DFT results

formula	space group	functional	electron mass (at 4° from the normal to the ab plane) [m_e]	electron mass (along b) [m_e]	electron mass (at 4° from a) [m_e]
KAgScCl5	C2/c	r2SCAN+rVV10	1.1	3.6	3.7